crystal & space group & system & method & remark & result \\
\hline
CaMg₈Y₃ & P3m1 & neutral Y vacancy (next to 3 Ca, 12 Mg and 1 Y), 36-atom simulation cell & r²SCAN & - & average outward displacement of the defect's nearest neighbors 0.030 Å; maximum host-atom displacement 0.127 Å \\
AgNi₂GaF₈ & Cmmm & neutral F vacancy (2-fold site), 24-atom simulation cell & r²SCAN & - & average outward displacement of the defect's nearest neighbors -0.059 Å; maximum host-atom displacement 0.985 Å \\
Ta2NbMoSe8 & Imm2 & neutral Se vacancy (site 4 of 4), 24-atom cell & r2SCAN+rVV10 & - & average outward displacement of the defect's nearest neighbors -0.118 Å; maximum host-atom displacement 0.142 Å \\
Sc₄SeS₃ & Cmmm & neutral antisite S on the Se sublattice, 32-atom simulation cell & r²SCAN & - & average outward displacement of the defect's nearest neighbors -0.072 Å; maximum host-atom displacement 0.081 Å \\
RhCo₂Ni₃Al₆ & P4/mmm & neutral Ni vacancy (site 1 of 2), 48-atom simulation cell & r²SCAN & - & average outward displacement of the defect's nearest neighbors -0.058 Å; maximum host-atom displacement 0.073 Å \\
CoPtF₆ & P-31c & neutral Pt vacancy, 48-atom simulation cell & r²SCAN & - & average outward displacement of the defect's nearest neighbors 0.195 Å; maximum host-atom displacement 0.211 Å \\
Zr₂FePtSb₂ & I-42d & neutral Pt vacancy, 24-atom simulation cell & r²SCAN & - & average outward displacement of the defect's nearest neighbors -0.091 Å; maximum host-atom displacement 0.155 Å \\
Ba2TiRuO6 & P4/mmm & neutral Ru-on-Ti antisite, 40-atom cell & r²SCAN & - & average outward displacement of the defect's nearest neighbors 0.010 Å; maximum host-atom displacement 0.013 Å \\
CoCrFeO4 & Imma & neutral Co-on-Cr antisite, 28-atom cell & r²SCAN & not the ground state & average outward displacement of the defect's nearest neighbors 0.065 Å; maximum host-atom displacement 0.076 Å \\
TiTaCo2Al4 & P4mm & neutral Co-on-Al antisite (next to 4 Co and 4 Ta), 32-atom cell & r²SCAN & - & average outward displacement of the defect's nearest neighbors -0.073 Å; maximum host-atom displacement 0.093 Å \\
WIr₂Rh & Amm2 & neutral antisite W on the Rh sublattice, 32-atom simulation cell & r²SCAN & - & average outward displacement of the defect's nearest neighbors 0.001 Å; maximum host-atom displacement 0.015 Å \\
Hf2Zn3In & Fmmm & neutral In-on-Hf antisite (next to 2 Hf, 2 In and 10 Zn), 36-atom cell & r²SCAN & - & average outward displacement of the defect's nearest neighbors 0.047 Å; maximum host-atom displacement 0.132 Å \\
ZrNi₃Ge₂Si₂ & Pm & neutral Ge vacancy (6-fold site), 32-atom simulation cell & r²SCAN & - & average outward displacement of the defect's nearest neighbors 0.043 Å; maximum host-atom displacement 0.976 Å \\
ZrPtGa & P6₃/mmc & neutral antisite Zr on the Pt sublattice, 36-atom simulation cell & r²SCAN & - & average outward displacement of the defect's nearest neighbors 0.029 Å; maximum host-atom displacement 0.372 Å \\
Cd₂Zn₆S₅Se₃ & P3m1 & neutral S vacancy (site 3 of 5), 48-atom simulation cell & HSE06 & - & average outward displacement of the defect's nearest neighbors -0.210 Å; maximum host-atom displacement 0.701 Å \\
Hf₅Ga₂C₃ & C2/m & neutral C vacancy (site 1 of 2), 30-atom simulation cell & r²SCAN & - & average outward displacement of the defect's nearest neighbors 0.071 Å; maximum host-atom displacement 0.074 Å \\
Zr₂Zn₃Ga₃ & Pmmm & neutral Zn vacancy (site 1 of 3), 32-atom simulation cell & r²SCAN & - & average outward displacement of the defect's nearest neighbors -0.026 Å; maximum host-atom displacement 0.074 Å \\
Rb₂VMnF₆ & Fm-3m & neutral F vacancy, 30-atom simulation cell & r²SCAN & - & average outward displacement of the defect's nearest neighbors -0.077 Å; maximum host-atom displacement 0.102 Å \\
In₂NP & Cm & neutral In vacancy (site 3 of 6), 36-atom simulation cell & r²SCAN & doubtful: the result may have an error that comes from the set-up or the analysis & average outward displacement of the defect's nearest neighbors 0.406 Å \\
Ga6AlPAs6 & R3m & neutral Ga vacancy (site 6 of 6), 42-atom cell & r²SCAN & - & average outward displacement of the defect's nearest neighbors -0.226 Å; maximum host-atom displacement 0.231 Å \\
InAlAsSb & R3m & neutral Al vacancy, 28-atom simulation cell & r²SCAN & - & average outward displacement of the defect's nearest neighbors -0.272 Å; maximum host-atom displacement 0.295 Å \\
SbN₂Te₂ & P-1 & neutral Sb vacancy, 35-atom simulation cell & r2SCAN+D3(BJ) & - & average outward displacement of the defect's nearest neighbors -0.309 Å; maximum host-atom displacement 1.738 Å \\
SnGe4 & C2/m & neutral Ge vacancy (site 4 of 4), 30-atom cell & r²SCAN & - & average outward displacement of the defect's nearest neighbors -0.289 Å; maximum host-atom displacement 0.452 Å \\
Ru2CoAl3 & P4/mmm & neutral Al vacancy (8-fold site), 24-atom cell & r²SCAN & - & average outward displacement of the defect's nearest neighbors -0.059 Å; maximum host-atom displacement 0.069 Å \\
MnFe₅Co₆ & Immm & neutral Fe vacancy (site 2 of 3), 24-atom simulation cell & r²SCAN & - & average outward displacement of the defect's nearest neighbors -0.022 Å; maximum host-atom displacement 0.029 Å \\
Mg₅Al₉ & R-3m & neutral antisite Mg on the Al sublattice (site 2 of 3), 56-atom simulation cell & r²SCAN & - & average outward displacement of the defect's nearest neighbors 0.067 Å; maximum host-atom displacement 0.191 Å \\
W₂TiMoS₈ & Pmm2 & neutral S vacancy (next to 2 Ti and 1 W), 24-atom simulation cell & r2SCAN+D3(BJ) & - & average outward displacement of the defect's nearest neighbors 0.198 Å; maximum host-atom displacement 0.434 Å \\
W2SSeTe2 & P3m1 & neutral W vacancy (next to 3 S and 3 Te), 24-atom cell & r2SCAN+rVV10 & - & average outward displacement of the defect's nearest neighbors 0.003 Å; maximum host-atom displacement 0.364 Å \\
Ga₃Al₅P₈ & Amm2 & neutral P vacancy (site 6 of 6), 32-atom simulation cell & r²SCAN & - & average outward displacement of the defect's nearest neighbors -0.165 Å; maximum host-atom displacement 0.180 Å \\
CaRuBi₂O₈ & P2/m & neutral O vacancy (site 1 of 3), 24-atom simulation cell & PBEsol & - & average outward displacement of the defect's nearest neighbors 0.132 Å; maximum host-atom displacement 0.914 Å \\
CaPd₆In₆ & C2/m & neutral antisite Ca on the In sublattice (6-fold site), 26-atom simulation cell & r²SCAN & - & average outward displacement of the defect's nearest neighbors 0.067 Å; maximum host-atom displacement 0.147 Å \\
Y₂CuSe & P2₁/m & neutral Se vacancy, 32-atom simulation cell & r²SCAN & - & average outward displacement of the defect's nearest neighbors -0.048 Å; maximum host-atom displacement 0.077 Å \\